Calculated properties

With DFT-LDA, we obtain for a (100) slab of MgLaAgSi2 (I-4m2) (4.2 Å film) (remark: doubtful: it includes the strain energy of another functional's geometry) a surface energy per unit area of 1.25 J/m^2. With r2SCAN meta-GGA, we obtain for S replacing Se in Y6P3TeSe2 (P-1) (1 in 6) a lattice parameter a of 4.054 Å, a cell parameter along the b axis of 8.249 Å, a unit-cell edge length c of 9.187 Å, an average bond length at the dopant site (6 nearest neighbors) of 2.931 Å and a relative change in mean atomic volume of -0.589 %. With r2SCAN meta-GGA, we obtain for a neutral vacant vanadium site in AgTlVF6 (F-43m) (36-atom cell) a mean outward displacement of first-shell atoms from the defect site of 0.318 Å and a largest displacement of a host atom of 0.783 Å. Calculations on a (100) slab of MgAg2GeS4 (I-4) (8.5 Å film) with HSE06 hybrid DFT yield a surface energy per unit area of 0.57 J/m^2.